We ran DD-PBE0 on HSE06 geometries on Zr replacing Hf neighboring La replacing Hf in monoclinic hafnium dioxide [P2_1/c] (charge 0, spin 1/2, about C1 symmetry, nucleus: Hf with 7 O at 2.02 to 2.46 Å, 2.04 Å from the atom with the most spin) (remark: the isotropic part lacks core polarization) and found that its A_iso(¹⁷⁷Hf) is -21.7 MHz and its dipolar ¹⁷⁷Hf hyperfine coupling constant T (A∥ = a_iso + 2T) is -0.93 MHz.